Calculated properties

Formula & Symmetry & System & Functional & Net moment [μB per atom] \\
\hline
1T-VTe$_{2}$ & - & shear strain of +6.75% between the [1$\bar{1}$00] and [11$\bar{2}$0] directions & rVV10 & 0.40 \\
HfCrC & P3m1 & - & AM05 & 0.20 \\